Simulation summary

Q: What does DFT (r2SCAN) give for CaYAlO4 (space group No. 107)?
A: The ΔEf is -3.51 eV per atom.

Task: estimate the DFT (r2SCAN) result for LiVO3 (space group R3c).
Answer: ΔEf -2.50 eV per atom